| Compound | Space group | Method | Result |
|---|---|---|---|
| La$_4$Ir$_2$Te | R$\bar{3}$m | r2SCAN+D4 | density 8.04 g/cm³; energy above competing phases 20 meV/atom; states at Fermi level 0.38 per eV per atom |
| SbTe$_2$Se$_6$ | C2/m | r2SCAN+rVV10 | density 5.72 g/cm³; energy above competing phases 35 meV/atom; cohesive energy 2.71 eV/atom; states at Fermi level 0.29 per eV per atom |